Calculated properties

- the product complex of the gas-phase abstraction Ti(N(CH3)2)2Cl2 + O → Ti(CH3NCH2)(N(CH3)2)Cl2 + OH, triplet: PBE0-D3(BJ)//ωB97X-D3(BJ) (remark: not checked against measurements) enthalpy relative to the separated reactants at 298 K -345.4 kJ/mol
- the reactant complex of the gas-phase silylation YCl3 + SiHCl3 → Y(SiCl3)Cl2 + HCl, singlet: PW6B95-D3(BJ)//ωB97X-D3(BJ) (remark: not checked against measurements) enthalpy relative to the separated reactants at 298 K -61.7 kJ/mol